Simulation summary

- hexagonal Nb4ZnGeC2 (P-6m2): DFT (PBEsol) (remark: without LO-TO splitting) highest optical phonon frequency at Γ 652 cm^-1
- GaAl5PAs5 (P3m1): hybrid DFT (HSE06) (remark: without LO-TO splitting) highest optical phonon frequency at Γ 446 cm^-1
- tetragonal V7Mo (I4/mmm): DFT (PBEsol) (remark: without LO-TO splitting) highest optical phonon frequency at Γ 285 cm^-1
- orthorhombic Ni2CuAl3 (Cmmm): hybrid DFT (HSE06) (remark: without LO-TO splitting) highest optical phonon frequency at Γ 338 cm^-1